Calculated properties

Within DFT-PBE, hexagonal Pb2 W1 (space group P6222) is found to have a N(E) within ~0.2 eV of E_F of 0.700 states/eV per atom.
orthorhombic Hf1 Si4 W1 (space group F222) was studied in DFT-PBE, where its N(E) within ~0.2 eV of E_F equals 0.263 states/eV per atom.
Within DFT (LDA), tetragonal Mg1 O4 Pd1 Sr2 (space group P4/mmm) is found to have a N(E) within ~0.2 eV of E_F of 0.430 states/eV per atom.
orthorhombic Cu2 Ti1 W1 (space group Pmm2) was studied in DFT-PBE, where its N(E) within ~0.2 eV of E_F equals 0.814 states/eV per atom and its average Fermi velocity equals 3.703 10⁵ m/s.
tetragonal Cu1 Os1 Zr2 (space group P4/mmm) ([110] axis strained uniaxially by +1.6%) was studied in DFT-r2SCAN (remark: doubtful: the differences between the cells may be largely numerical noise or rounding), where its N(E) within ~0.2 eV of E_F equals 0.750 states/eV per atom and its average Fermi velocity equals 3.396 10⁵ m/s.
Within DFT-PBEsol, tetragonal Al1 Cu1 N2 Rb1 (space group P-4m2) (under biaxial strain of +1.5% in the (001) plane) is found to have a N(E) within ~0.2 eV of E_F of 0.605 states/eV per atom, a strain energy of 2.840 meV/atom and a half-trace of the in-plane stress tensor (compression negative) of 1.151 GPa.
orthorhombic C1 Co2 Se1 (space group Pmn21) was studied in revPBE, where its N(E) within ~0.2 eV of E_F equals 0.693 states/eV per atom.
Within PW91, tetragonal Ge1 Pt2 Si1 (space group P4/mmm) (pressure: 8 GPa) is found to have a N(E) within ~0.2 eV of E_F of 0.479 states/eV per atom and an average Fermi velocity of 6.648 10⁵ m/s.